DFT results

Compound	Space group	System	Functional	Remark	Result
B1 hafnium carbide	-	Na_Hf, substitution level 1/16	rev-vdW-DF2	-	D(E) averaged from about 0.4 eV below to about 0.4 eV above E_F 0.260 states/eV per atom
MgPt4Sc5	#123	Mg_Sc^{0} (site 1 of 3), supercell size: 40 atoms	vdW-DF2	-	D(E) averaged from about 0.4 eV below to about 0.4 eV above E_F 0.776 states/eV per atom
AgMoRu5W	#38	-	BEEF-vdW	-	D(E) averaged from about 0.4 eV below to about 0.4 eV above E_F 0.801 states/eV per atom
MnSn2	I4/mcm	Ca substituting for Mn, 25% Ca	r²SCAN	-	D(E) averaged from about 0.4 eV below to about 0.4 eV above E_F 0.521 states/eV per atom; degree of spin polarisation around E_F -21.34 %; cell spin magnetic moment 8.238 μ_B; largest local spin magnetic moment μ_spin 3.816 μ_B
Cr2Ta	#227	Pt_Ta, substitution level 1/8	GGA-PBEsol	-	D(E) averaged from about 0.4 eV below to about 0.4 eV above E_F 1.009 states/eV per atom
B2Ni5Y	#71	Zr_Y, substitution level 1/4	r2SCAN+SOC	-	D(E) averaged from about 0.4 eV below to about 0.4 eV above E_F 0.511 states/eV per atom
MoN2Zr	#148	-	OFR2	-	D(E) averaged from about 0.4 eV below to about 0.4 eV above E_F 0.306 states/eV per atom
Pd3Pt4	#71	V_Pd^{0} (next to 2 Pd and 10 Pt), supercell size: 35 atoms	GGA-PBEsol	-	D(E) averaged from about 0.4 eV below to about 0.4 eV above E_F 1.557 states/eV per atom
CoFeGe4	#65	-	vdW-DF2	-	D(E) averaged from about 0.4 eV below to about 0.4 eV above E_F 0.485 states/eV per atom; degree of spin polarisation around E_F 14.76 %; largest local spin magnetic moment μ_spin 0.344 μ_B
AuBaCu	#187	V_Au^{0}, supercell size: 24 atoms	SCAN+rVV10	doubtful	D(E) averaged from about 0.4 eV below to about 0.4 eV above E_F 0.423 states/eV per atom
AsBa4	#166	Rb_Ba (12-fold site), substitution level 1/28	HSE06	-	D(E) averaged from about 0.4 eV below to about 0.4 eV above E_F 0.868 states/eV per atom
C5Mo4SiW2	#156	Sb_Si, substitution level 1/4	MS-PBEl	-	D(E) averaged from about 0.4 eV below to about 0.4 eV above E_F 0.366 states/eV per atom